Computed values

- As on Si's site with added H near the interface of HfO2/SiO2 on Si0.75Ge0.25(001) strained to Si, 3.1 Å into the Si0.75Ge0.25 from interface 1, the upper (001) face of Si0.75Ge0.25 against SiO2: HISS (remark: one site in one model; a metastable level in HSE06; the passivant doesn't stay bonded at the defect; the same calculation in HSE06 missed its lab check) ε(+2/+1) − E_VBM, Si₀.₇₅Ge₀.₂₅ 0.16 eV
- O vacancy with added 2 H near the interface of SiO2 on Si0.75Ge0.25(110) strained to Si, 0.3 Å into the amorphous SiO2 from interface 1: HISS (remark: one site in one model; one charge is only metastable; the same calculation in HSE06 missed its lab check) ε(0/-1) − E_VBM, Si₀.₇₅Ge₀.₂₅ 4.15 eV, ε(0/-2) − E_VBM, Si₀.₇₅Ge₀.₂₅ 2.99 eV, ε(-1/-2) − E_VBM, Si₀.₇₅Ge₀.₂₅ 1.82 eV
- a Si vacancy near the interface of pseudomorphic Si on Si0.75Ge0.25(001), 2.0 Å into the Si from interface 1, at a site bonded to 4 Si: DFT (r2SCAN) (remark: one site in one model; a nearby site is lower; a lower state of another sort isn't counted; the same calculation in HSE06 missed its lab check) ε(0/-1) − E_VBM, Si₀.₇₅Ge₀.₂₅ 0.32 eV